cubic calcium silicide Ca₂Si (Fm-3m, no. 225), +1.5% uniaxial strain parallel to [001] by r2SCAN → cell volume per atom 31.0 Å³/atom
tetragonal Zn₂SnGeP₄ (I-4, no. 82) by PBEsol → cell volume per atom 21.0 Å³/atom
orthorhombic beryllium mercury zinc telluride BeHgZnTe₃ (Imm2, no. 44) by MACE-MPA-0 (machine-learned potential) → cell volume per atom 29.4 Å³/atom
trigonal AcHgO₆I (P312, no. 149), +3% (10-10) biaxial strain by rVV10 → cell volume per atom 16.7 Å³/atom